First-principles data

Formula & System & Method & Remark & Fermi energy relative to the Ge VBM at which charge states 0 and -1 are equally stable [eV] \\
\hline
regular Ge-Ge bond with an additional F atom near the interface of GeO$_{2}$ on Ge(001) after nitridation of the GeO$_{2}$ & 1.1 Å into the Ge from interface 2 & TASK & one site in one model; one charge is only metastable; the passivant doesn't stay bonded at the defect; the same calculation in HSE06 missed its lab check & -0.41 \\